Simulation summary

According to r2SCAN, the point defect Na_Si in ruthenium monosilicide (RuSi) [Pm-3m, #221] has a q_Bader(Na) of 0.75 e, an atomic magnetic moment of sodium of 0 μB, a trace of the relaxation volume tensor of 1.6 Å³, a d_min(Na-Ru) of 2.63 Å and a d_min(Na-Si) of 2.87 Å.